* In2SbI, I-site Se (Se_I) in a sheet, 11.1% Se-doped: GGA-PBE (remark: doubtful) work function 4.80 eV
* Fe3CoPtNi (space group P3m1), (11-20) surface, 7.9 Å film: revPBE work function 4.49 eV
* Ba4Sr, thin (100)-oriented layer, ~11 Å thick ({210} of the parent cubic lattice): PW91 work function 2.34 eV
* (11-20)-oriented hexagonal BaSi2 surface (space group P6/mmm), 6.1 Å thick layer: GGA-PBEsol work function 3.25 eV
* (10-10)-oriented hexagonal V2WC3 surface (space group P-62c), 4.3 Å thick layer: GGA-PBEsol work function 4.29 eV
* ZrPtSi2 (space group Pmn21), (010) surface, 11.5 Å film: r²SCAN work function 3.73 eV
* hexagonal WO3 (space group P6/mmm), (11-20) surface, 4.9 Å film: GGA-PBEsol work function 5.86 eV; vs observed: WO3 (P21/c): work function = 6.8 eV (photoemission spectroscopy)
* Sr2Ag2AsPb (space group P-6m2), (11-20) surface, 9.4 Å film: GGA-PBE work function 3.67 eV
* (10-10)-oriented hexagonal ZrN surface (space group P63/mmc), 11.0 Å thick layer: DFT-LDA work function 3.61 eV; vs observed: ZrN (Fm-3m): work function = 3.9 eV
* SnSSe, S-site Cl (Cl_S) in a sheet, 14.3% Cl-doped: PBE+D3 (remark: doubtful: the k-mesh, or the interpolation on it, may be too coarse) work function 5.26 eV
* (100)-oriented tetragonal NbSiAs surface (space group P4/nmm), 5.2 Å thick layer: GGA-PBE work function 4.36 eV
* AgCuAl (space group Imm2), (100) surface, 7.6 Å film: GGA-PBEsol work function 4.24 eV
* CrSn2, thin (0001)-oriented layer, around 10 angstroms thick, outermost chromium swapped out for tungsten: GGA-PBEsol work function 4.34 eV
* (10-10)-oriented hexagonal LiC6 surface (space group P6/mmm), 11.2 Å thick layer: GGA-PBE work function 5.49 eV
* (001)-oriented monoclinic CoNiAl2 surface (space group P21), 13.7 Å thick layer: GGA-PBE work function 4.46 eV
* (100)-oriented tetragonal PtHgPb4 surface (space group I422), 15.1 Å thick layer: revPBE work function 3.61 eV
* K5Ba2Sb3, (100) film, about 9 Å thick (on the ordered crystal's own axes), with Na for the outermost K: DFT-LDA work function 2.23 eV
* rhombohedral NbSSe (space group R3m), two-dimensional crystal, 3 monolayers: PBE+D3(BJ) (remark: doubtful) work function 5.85 eV
* TiSi, thin (010)-oriented layer, roughly 12 angstroms thick: GGA-PBE work function 3.60 eV
* (110)-oriented cubic Cu surface (space group Fm-3m), 10.1 Å thick layer: GGA-PBE work function 4.46 eV; vs observed: work function = 4.5 eV (single crystal, (110) face, angle-resolved photoemission)
* (100)-oriented tetragonal IrCoNiSi6 surface (space group I4mm), 3.9 Å thick layer: revPBE work function 4.33 eV
* WSiGe (space group Pmmn), (010) surface, 8.1 Å film: revPBE work function 4.30 eV
* GeSb2Te4, neutral Ge monovacancy (V_Ge) in a sheet, periodic cell with 28 atoms: GGA-PBEsol (remark: doubtful) work function 4.67 eV
* (010)-oriented orthorhombic WZrSi2 surface (space group Pmc21), 5.0 Å thick layer: GGA-PBE work function 4.01 eV
* (100)-oriented orthorhombic IrPtGeSi surface (space group Pmn21), 10.8 Å thick layer: r²SCAN work function 4.91 eV
* (010)-oriented orthorhombic TiPtSi2 surface (space group Pmc21), 13.3 Å thick layer: optB86b-vdW work function 4.89 eV
* (100)-oriented tetragonal CuNiAl surface (space group I4mm), 5.9 Å thick layer: GGA-PBE work function 4.31 eV
* CsMn2P2 (space group I4/mmm), (101) surface, 7.4 Å film: GGA-PBE work function 3.62 eV
* monoclinic Ta2PdS6 (space group C2/m), two-dimensional crystal, 2 monolayers: PBE+D3(BJ) work function 5.52 eV
* (110)-oriented orthorhombic TiNbSi4 surface (space group F222), 8.3 Å thick layer: GGA-PBE work function 3.93 eV
* VCl3, two-dimensional crystal: GGA-PBE work function 5.72 eV
* (110)-oriented tetragonal Hf2PtCu surface (space group P4/mmm), 9.4 Å thick layer: GGA-PBE work function 4.01 eV